With r²SCAN, we obtain for the Ir4Cr(001) surface [I4/m] (7.5 Å film) a calculated electronic band gap of 0.00 eV.

Calculations on the neutral Ta vacancy (4-fold site) in GaTa5Si2 [I4/mcm] (32-atom cell, from the pure elements) with SCAN+rVV10 (remark: doubtful: it includes the strain energy of another functional's geometry) yield an E_f of 3.82 eV.

With PBEsol, we obtain for IrZr6Te2 [P-62m] an atomic volume of 21.1 A^3/atom.

Calculations on the neutral Ca vacancy (next to 12 Au and 4 Sn) in Sn3Au8Ca3 [P-1] (28-atom cell, from the pure elements) with PBEsol yield an E_f of 3.10 eV.

Calculations on Ba3CaO4 [Pm-3m] with HSE06 yield an atomic volume of 19.6 A^3/atom.

Calculations on RbBrCl2 [R-3m] with HSE06 yield a calculated max. energy gap near E_F of 3.624 eV and a calculated E_LUMO − E_HOMO of 3.624 eV.

With PBEsol, we obtain for the PtNp(010) surface [Cmcm] (20.6 Å film) a work function of 3.08 eV.

Calculations on a neutral Y-on-Mg antisite in MgY4AuZn2 [R-3m] (32-atom cell, from the pure elements) with PBEsol yield an E_f of 1.20 eV.